ZnLi2BrCl3 (space group No. 8) by vdW-DF-cx -> energy of mixing ΔE_mix (reference states: Li2ZnBr4 and Li2ZnCl4, both in space group P-42m) 1.47 meV/atom